At the DFT-r2SCAN level, a two-dimensional crystal of ZrS₂ shows an electron affinity of 5.2 eV.
According to DFT-r2SCAN, a two-dimensional crystal of GeSnS₂Se₂ has an electron affinity of 5.6 eV.
At the revPBE level, a two-dimensional crystal of HfSn₃S₄Se₄ (remark: doubtful) shows an electron affinity of 5.6 eV.
At the DFT-PBE level, a sheet of Al5Ga3Te4Se4 (-1.6% biaxial strain in its plane) (remark: doubtful) shows an electron affinity of 3.7 eV.